Simulation summary

* AmCu2F8Na (I422): r²SCAN+U magnetic polarization J 0.30 T
* CoO24P6W3 (R3): r²SCAN+U magnetic polarization J 0.025 T
* Np3PuRb4S8 (R-3m): r²SCAN+rVV10 magnetic polarization J 0.23 T
* AlCoCrIr (F-43m): r²SCAN magnetic polarization J 0.69 T, spin polarization at the Fermi level 97 %
* Ni5Ir4 (I4/mmm): r²SCAN magnetic polarization J 0.53 T, spin polarization at the Fermi level -33 %
* CoCrGaV (F-43m): r²SCAN magnetic polarization J 0.23 T, spin polarization at the Fermi level -97 %
* Ba2O6SnY (Fm-3m): r²SCAN magnetic polarization J 0.075 T, spin polarization at the Fermi level -99 %
* Cs2ZnFe3F12 (C2/m): r²SCAN+U magnetic polarization J 0.16 T
* Gd2Mn2O7 (Fd-3m): r²SCAN+U magnetic polarization J 1.86 T
* Mg30O32VY (P4/mmm): r²SCAN+U magnetic polarization J 0.057 T, spin polarization at the Fermi level 3 %
* V5W4Mn (P4/mmm): r²SCAN magnetic polarization J 0.020 T, spin polarization at the Fermi level 2 %
* orthorhombic cobalt ditelluride (Pnnm): r²SCAN magnetic polarization J 0.17 T, spin polarization at the Fermi level 100 %